compound  symmetry  functional  S p contribution to the DOS at the Fermi level [%]
K3Sc4S8  #166  r2SCAN  94
KBaCu2S4  Amm2  r2SCAN  69
PbNbS3  Pma2  r2SCAN  51
Nb2S5  #11  r2SCAN  29